WTi3C4 [R-3m, no. 166]
functional: PBE
D(E) averaged from about 0.2 eV below to about 0.2 eV above EF: 0.273 states/eV per atom

CoCu [P-6m2], (11-20) surface, 6.2 Å film
functional: PBE
D(E) averaged from about 0.2 eV below to about 0.2 eV above EF: 1.099 states/eV per atom
degree of spin polarisation around EF: -72.26 %
largest atomic spin magnetic moment: 1.882 μB

TiVWN3 (010) surface [Amm2, no. 38], t_film = 5.7 Å
functional: PET-MAD-S 1.6 (machine-learned potential)
surface energy σ: 3.09 J/m^2

KNiS2 (001) surface [C2/c, no. 15], t_film = 5.1 Å
functional: AM05
surface energy σ: 0.50 J/m^2

ordered Ba2MgInSi1.5Ge0.5 [Fmm2, no. 42]
functional: PBEsol
enthalpy of formation: -0.39 eV per atom

zinc-blende HgTe (110) surface, t_film = 9.2 Å
functional: HSE06
IP: 5.29 eV
observed: HgTe (F-43m): ionisation energy = 5.5 eV (photoelectric threshold)

ordered Ba0.5Ca0.5F2 [R-3m, no. 166]
functional: PBEsol
calculated band gap: 6.44 eV

ordered Ga1.5Al0.25In0.25O3 [P1, no. 1]
functional: LDA
enthalpy of formation: -2.26 eV per atom